DFT results

ordered In0.5Ga0.5Bi (space group P-4m2) was studied in r2SCAN+rVV10, where its density ρ equals 8.70 g/cm3, its energy relative to competing phases equals 66 meV per atom, its E_coh equals 2.65 eV/atom and its Fermi-level density of states equals 0.26 per eV per atom.
antiperovskite Mn3PtN (space group Pm-3m) was studied in r2SCAN, where its density ρ equals 9.77 g/cm3, its energy relative to competing phases equals -45 meV per atom, its E_coh equals 4.69 eV/atom and its Fermi-level density of states equals 0.35 per eV per atom.
Within r2SCAN, Ti3Nb2C4 (space group C2/m) is found to have a density ρ of 5.98 g/cm3, an energy relative to competing phases of 4 meV per atom, an E_coh of 7.24 eV/atom and a Fermi-level density of states of 0.31 per eV per atom.
CsCoP (space group P4/nmm) was studied in r2SCAN+rVV10, where its density ρ equals 4.32 g/cm3, its energy relative to competing phases equals -4 meV per atom, its E_coh equals 3.60 eV/atom and its Fermi-level density of states equals 0.45 per eV per atom.
Within r2SCAN, ordered W0.25Mo0.75 (space group Pm-3n) is found to have a density ρ of 12.28 g/cm3, an energy relative to competing phases of 105 meV per atom, an E_coh of 6.11 eV/atom and a Fermi-level density of states of 0.45 per eV per atom.
Within r2SCAN, huntite-type terbium gallium borate is found to have a density ρ of 5.22 g/cm3 and an energy relative to competing phases of 7 meV per atom.
Within r2SCAN, Cu2CdIn2Se5 (space group Cm) is found to have a density ρ of 5.65 g/cm3, an energy relative to competing phases of 12 meV per atom and an E_coh of 3.22 eV/atom.
Measurements on Fe4B (amorphous) find a density of 7.51 g/cm³. Fe4B (space group Pm-3m) was studied in r2SCAN, where its density ρ equals 6.69 g/cm3, its energy relative to competing phases equals 349 meV per atom, its E_coh equals 4.77 eV/atom and its Fermi-level density of states equals 1.00 per eV per atom.
LaMg3Rh (space group P2_1/m) was studied in r2SCAN, where its density ρ equals 4.48 g/cm3, its energy relative to competing phases equals 24 meV per atom, its E_coh equals 3.27 eV/atom and its Fermi-level density of states equals 0.45 per eV per atom.
LiSbTeO6 (space group P-31c) was studied in r2SCAN, where its density ρ equals 5.32 g/cm3, its energy relative to competing phases equals 0 meV per atom and its E_coh equals 4.05 eV/atom.
TiMnSb (space group P4/nmm) was studied in r2SCAN, where its density ρ equals 6.71 g/cm3, its energy relative to competing phases equals -25 meV per atom, its E_coh equals 3.88 eV/atom and its Fermi-level density of states equals 0.43 per eV per atom.
Within r2SCAN, La3In7 (space group Cmmm) is found to have a density ρ of 7.31 g/cm3, an energy relative to competing phases of 55 meV per atom, an E_coh of 3.45 eV/atom and a Fermi-level density of states of 0.57 per eV per atom.